Computed values

We ran DFT (r2SCAN) on Mg3In8 in C2/m and found that its stiffness coefficient c46 is -0.4 GPa.

When Y2RhGa in P4/mmm is calculated with DFT (r2SCAN), the stiffness coefficient c11 is 134 GPa, the stiffness coefficient c12 is 75.2 GPa, the stiffness coefficient c13 is 66.5 GPa, the stiffness coefficient c33 is 111 GPa, the stiffness coefficient c44 is 37.1 GPa and the stiffness coefficient c66 is 44.3 GPa.